Calculated properties

Task: estimate the r²SCAN+SOC result for the (1 1 0) facet of Heusler Ru2TiSi (14.7 Å thick film).
Answer: density of states within about 0.2 eV of the Fermi energy 0.278 states/eV per atom

Task: estimate the PBEsol result for the (110) surface of RhPdZnAl (P4mm) (4.3 Å film).
Answer: density of states within about 0.2 eV of the Fermi energy 0.411 states/eV per atom

Q: What does r2SCAN give for Sr2Fe2OSe2F2 (I4/mmm)?
A: The density of states within about 0.2 eV of the Fermi energy is 0.235 states/eV per atom, the spin polarization near the Fermi level is -99.99 % and the largest atomic spin magnetic moment is 3.435 μ_B.

Q: What does TM give for the (1 1 0) facet of AlCuAgTi (P4mm) (8.0 Å thick film)?
A: The density of states within about 0.2 eV of the Fermi energy is 0.873 states/eV per atom.